Calculated properties

formula  space group  theory  density of states within about 0.2 eV of the Fermi level [states/eV per atom]  spin polarisation near the Fermi level [%]  largest spin moment on one atom [μB]
VCl3  R-3  rev-vdW-DF2  0.957  100  1.846